DFT results

Cu2GeSeS2 in Imm2 by r2SCAN meta-GGA -> formation energy per atom -0.4 eV/atom
La4Mg3Ni2 in #10 by r²SCAN+rVV10 -> degree of elongation of the equilibrium particle shape 1.09, flatness of the Wulff polyhedron 1.083, area fraction of the dominant facet family in the Wulff shape 22 %, weighted surface energy γ̄ (Wulff shape) 0.92 J m-2, formation energy of a 5 nm nanoparticle 0.010 eV/atom, sphericity of the equilibrium crystal shape 0.94